Simulation summary

hydroxylated wurtzite ZnO(0001), with 5.6 bridging OH per nm², surface Zn atom (bonded to 5 O, and to Cl of the adsorbate; 0.9 Å below the adsorbate-free surface's top heavy atom) beside intact adsorbed AlCl3, coverage 0.92 per nm² by PBEsol ΔSCF on r2SCAN+rVV10 geometries (remark: its lab check passed, but had no case like this; the slab has an unscreened polarization field; partly dissociated, with a bond stretched by over 18%; the slab's own field lowers the top's lines by roughly 0.2 eV against the substrate's; its calibration, in a metal, may not carry over; at best metastable, as a reacted form is lower; a bond of the surface opens) -> Zn 2p3/2 BE (vs. E_vac of the adsorbate-free surface, one-point calibration to experiment) 1024.06 eV